Crystal  Symmetry  System  Functional  E(ε) − E(0) [meV/atom]  ⟨σ_∥⟩ (tension positive) [GPa]
ruthenium dioxide (RuO2)  P42/mnm  -3.6% biaxial strain in (001), no Poisson relaxation  PET-OMAD-S (machine-learned potential)  49.44  -23.38